Compound, Space group, Case, Method, Remark, Result
alpha-quartz silicon dioxide, P3₂21, "hafnium-oxygen pair (Hf_Si–Oᵢ), most stable configuration of each charge state", DFT-r2SCAN, depends on the cell's size; not checked against measurements, "d(ET − EV)/dp, -1/-2 level 85 meV/GPa; pressure coefficient of the (-1/-2) transition level relative to the conduction band, as depth below the CBM 8 meV/GPa"
rhombohedral LAO, -, "hafnium-nitrogen pair (Hf_Al–N_O), most stable configuration of each charge state", DD-r²SCAN, "rough, as the host's stress is far from linear; not checked against measurements", "d(ET − EV)/dp, +2/0 level -3 meV/GPa; pressure coefficient of the (+2/0) transition level relative to the conduction band, as depth below the CBM -6 meV/GPa"